Simulation summary

ZnAgNaSiTe₄ in I-4 by HSE (remark: doubtful: the cell and its end members may not have kept one structure) => mixing energy relative to Na₂ZnSiTe₄ and Ag₂ZnSiTe₄ in the I-4 structure 1.999 meV atom⁻¹